{"formula": "Ru₂In₂O₇", "sg": "Fd3̄m, no. 227", "case": "(111) surface plane", "xc": "DFT (r2SCAN)", "remark": "may be polar", "specific surface energy [J/m²]": 1.27}
{"formula": "PtNa₂Se₂", "sg": "Cmc2₁, no. 36", "case": "(021) surface plane", "xc": "r²SCAN+rVV10", "specific surface energy [J/m²]": 0.51}
{"formula": "AlZn₇Ca₂", "sg": "P4̄m2, no. 115", "case": "(113) surface plane", "xc": "DFT (PBEsol)", "specific surface energy [J/m²]": 1.06}
{"formula": "orthorhombic SrH₂", "case": "(102) surface plane", "xc": "DFT (r2SCAN)", "specific surface energy [J/m²]": 0.51}
{"formula": "Ni₈Mg₃Er", "sg": "R3m, no. 160", "case": "(101̄1) surface plane, spin-paired calculation", "xc": "DFT (r2SCAN)", "specific surface energy [J/m²]": 1.84}
{"formula": "C15b Ni₅Hf", "case": "(210) surface plane", "xc": "DFT (r2SCAN)", "specific surface energy [J/m²]": 2.56}
{"formula": "Ni₃B", "sg": "Pnma, no. 62", "case": "(110) surface plane, spin-paired calculation", "xc": "DFT (r2SCAN)", "specific surface energy [J/m²]": 2.57}
{"formula": "CdCaTe₂", "sg": "I4̄2d, no. 122", "case": "(100) surface plane", "xc": "r²SCAN+rVV10", "specific surface energy [J/m²]": 0.33}
{"formula": "orthorhombic SnMgN₂", "case": "(110) surface plane", "xc": "DFT (r2SCAN)", "specific surface energy [J/m²]": 1.77}
{"formula": "perovskite TiMnO₃", "case": "(111) surface plane", "xc": "DFT (r2SCAN)", "specific surface energy [J/m²]": 1.24}
{"formula": "Al₂MgSiN₄", "sg": "Pmn2₁, no. 31", "case": "(230) surface plane", "xc": "r²SCAN+rVV10", "specific surface energy [J/m²]": 2.43}
{"formula": "Fe₄Mn₂BaO₁₁", "sg": "Cc, no. 9", "case": "(113) surface plane", "xc": "r²SCAN+U", "remark": "may be polar", "specific surface energy [J/m²]": 1.42}